First-principles data

low-density amorphous InGaZnO4 (5.53 g/cm³), O atom (bonded to 2 In and 1 Ga; 3.99 Å from the defect) at an O vacancy (charge +2; the missing O was bonded to 2 In and 2 Zn; nearest metals In at 2.0 Å, Zn at 2.5 Å, In at 2.6 Å, Zn at 3.1 Å and Zn at 3.3 Å); LAK on r2SCAN geometries (remark: such values missed their lab check; a learned potential made the glass; includes a lasting rearrangement of the glass); C_Q(¹⁷O) 5.57 MHz